First-principles data

antiperovskite Fe3RhN in Pm-3m, +0.5% biaxial strain in the (001) plane / LDA / N(E) within ~0.2 eV of E_F 1.142 states/eV per atom / spin polarization near the Fermi level -20.23 % / largest local magnetic moment (spin contribution) 2.403 μB
Al2PtCo in #26 / r²SCAN / N(E) within ~0.2 eV of E_F 0.543 states/eV per atom